DFT results

We ran r2SCAN meta-GGA on Fe2Co (Cmmm) and found that its bulk modulus K is 199 GPa.
When LiTlCl4 (C2/m) is calculated with r2SCAN+rVV10, the bulk modulus K is 19 GPa.
When Ga₂AgSc₅ (I4/mcm, #140) is calculated with r2SCAN meta-GGA, the bulk modulus K is 75 GPa.
We ran r2SCAN+rVV10 on ordered MgTe₀.₈S₀.₂ (P3m1, #156) and found that its bulk modulus K is 41 GPa.